Calculated properties

subsurface interstitial Cl under the Si/Ti-terminated C54-TiSi2(131) surface, axes a < b < c, 1.4 Cl atoms/nm², most stable site 2.15 to 4.3 Å deep by rev-vdW-DF2 (remark: this method missed its lab check on pure metals; a host atom moved far off its site; metastable, as a structure with a displaced host atom lies over 1 eV lower) -> ΔE_abs(Cl) vs. HCl(g) − ½ H2(g) (< 0 exothermic) 4.35 eV, energy relative to adsorbed Cl 6.37 eV
SiH2Cl adsorbed on Si-terminated tetragonal WSi2(112) precovered with 4.8 CH3 per nm², 1.24 nm² cell by rev-vdW-DF2 (remark: the surface itself rearranges; the layer rearranges into a higher form than its reference, and a lower one may exist) -> net Bader charge of the adsorbate -0.31 e, Δφ on adsorption 0.38 eV, ω_max of the adsorbate (harmonic) 2063 cm⁻¹
amorphous oxide of In and Ga in the atomic ratio 3:1, O atom (bonded to 3 In and 1 Ga; 3.02 Å from the defect) at an O vacancy holding one H (charge -1; as H on metal; the missing O was bonded to 3 In and 1 Ga; nearest metals In at 2.1 Å, In at 2.2 Å, Ga at 2.5 Å, In at 2.7 Å and In at 3.6 Å) by LAK on r2SCAN geometries (remark: such values missed their lab check; a learned potential made the glass; it may ionize in a larger cell; metals trap two of the electrons, and in HSE06 such forms are almost never as stable as charge +1) -> ¹⁷O NMR quadrupolar coupling parameter C_Q 2.54 MHz
substitution of C2H3O2⁻ for H2O in aqueous [Ir(H2O)6]³⁺ to form [Ir(C2H3O2)(H2O)5]²⁺, ligand, in any protonation state: acetate by ωB97M-V/SMD//B3LYP-D4 with 12 explicit outer waters plus a DLPNO-CCSD(T) correction found without them (remark: the same calculation in ωB97M-V/SMD missed its lab check; the method's mean absolute error on like measurements is 2.3 log units) -> log K for binding at 25 °C 7.3
CO(ads) on NiSi2(111) with Si termination and a precoverage of 10.4 Si/nm², 1.15 nm² cell by r2SCAN+rVV10//rev-vdW-DF2 (remark: the same calculation in rev-vdW-DF2 missed its lab check on clean surfaces) -> adsorption energy E_ads (negative = bound) -0.20 eV
amorphous oxide of Ga and Zn in the atomic ratio 5:1, H atom (neighbours Ga at 1.56 Å (which has 3 O); nearest O at 2.36 and 2.68 Å) at an O vacancy with one H 3.9 Å away (charge +1; as H on metal; the missing O was bonded to 3 Ga; the metals nearest to the vacant site are Ga at 1.8 Å, Ga at 2.1 Å, Ga at 2.4 Å, Ga at 2.9 Å and Ga at 3.2 Å) by HSE06 on r2SCAN geometries (remark: such values missed their lab check, which had only other elements; a learned potential made the glass) -> ²H QCC (C_Q) 0.074 MHz, EFG tensor asymmetry 0.07
diamond (space group Fd-3m) doped with 1.56 at.% substitutional bismuth on carbon sites (2.8×10²¹ atoms/cm³), periodic array of neutral dopants, at the undoped r2SCAN lattice, no spin-orbit coupling by HSE06 on r2SCAN geometries (remark: not checked against measurements) -> Fermi energy measured from the bottom of the conduction band in the dopant-free host with as many added electrons and a uniform neutralizing background 0.442 eV
TaI5 adsorbed on the C2H5-precovered Al-terminated Al3Ta(110) surface (5.0 C2H5/nm²), 1.4 nm² cell by rev-vdW-DF2 -> longest intra-adsorbate Ta-I bond length 2.72 Å
α-cristobalite SiO2(101) surface with 4.9 single silanol groups/nm², reaction Zn-O-H* + Zr(NMe2)4 → Zn-O-Zr(NMe2)3* + HNMe2 (next cycle's ligand exchange; following O-H* + ZnMe2 → O-ZnMe* + CH4 and then O-ZnMe* + H2O → O-Zn(OH)* + CH4; the grafted Zn is bonded to one O and one OH of the surface), 1.63 nm² cell by r2SCAN+rVV10 -> calculated initial band gap Eg of the thin slab with its surface states 5.60 eV, calculated E_LUMO − E_HOMO of the thin slab in the TS configuration (surface states counted) 3.69 eV, calculated thin-slab Eg including surface states after reaction and desorption of any gaseous byproduct 4.15 eV
bixbyite-structure Y2O3(111) fluorinated to 3.1 F per nm², reaction YH* + F* + SiH4(g) → YH2* + SiH3F(g) at a top Y atom (originally bonded to 3 O and 3 F), 1.94 nm² cell by RPBE//r2SCAN+rVV10 (remark: not checked against measurements) -> reaction energy of the ligand's uptake 1.21 eV
reaction MoO2(acac)2(g) + 3 Si2H6(g) → Mo(s) + 2 CH2CCHCCH(g) + 6 SiO(g) + 12 H2(g), acac: acetylacetonate by ωB97M-V with measured sublimation enthalpies (remark: this method missed its lab check) -> reaction enthalpy at 298 K 13.41 eV
solid Cr(C8H11)2 (C8H11 has SMILES CC1(C)C=C[CH-]C=C1), molecular crystal, space group P212121, 4 formula units per primitive cell by PBE0-D4//rev-vdW-DF2 (remark: the same calculation in rev-vdW-DF2 missed its lab check on differences between like compounds) -> sublimation energy excluding zero-point and thermal contributions 80.7 kJ mol⁻¹, approximate solid-to-gas enthalpy change at 298 K (static energy change − 2RT) 75.7 kJ mol⁻¹, dispersion component (D4) of the static energy of sublimation 93.9 kJ mol⁻¹
β-Si3N4(0001) with surface densities of 6.0 nm⁻² for NH2 and 6.0 nm⁻² for NH, band of the rock of NH2 bonded to N (mixed with the bend of NH bonded to Mo and N; wag of NH2 bonded to two Si; one mode per cell) at the reacting site after the step N-MoF5* + N2H4 → N-MoF4(NHNH2)* + HF (earlier: MoF6 binds at N-H and loses F as HF; one surface proton had also moved), 1.5 nm² cell by PBEsol (remark: not checked against measurements; the product may have lower forms) -> surface-normal component of the infrared intensity per cell 7.6 km/mol
the reaction Ir(MeCp)(cod)* → Ir(cyclo[CCH2CH2CHCHCH2CH2CH])(MeCp)* + H* on Ir(111) precovered with 3.7 N per nm², 1.61 nm² cell, cod: 1,5-cyclooctadiene by harmonic transition-state theory on rev-vdW-DF2 (remark: this method missed its lab check on clean surfaces' barriers; any barrier to entering the layer is left out) -> log10 of the probability of reaction per impinging gas molecule at 300 °C, provided the layer does not block it 0.0
CH2OH adsorbed on Rh(111) precovered with 1.9 acac per nm², 1.57 nm² cell, acac: acetylacetonate by rev-vdW-DF2 -> minimum bond length from adsorbed-species carbon to surface rhodium 2.07 Å, minimum bond length from adsorbed-species oxygen to surface rhodium 2.23 Å, d(C–H) in the adsorbate 1.10 Å, d(C–O) in the adsorbate 1.45 Å, d(O–H) in the adsorbate 1.00 Å
wurtzite Al0.67Sc0.33N(0001) capacitor with short-circuited Pt(111) electrodes, 8 cation planes thick, ordered alloy with zigzag chains of the rarer cation, fcc Pt strained to fit the film, abrupt single-domain model, polarized from bottom to top, with one added N atom in the layer of cation plane 5 from the bottom, one per 55 Å², neutral cell by PBEsol on r2SCAN+rVV10 geometries (remark: not checked against measurements) -> energy to add one N relative to N2 at 0 K, uncorrected 2.94 eV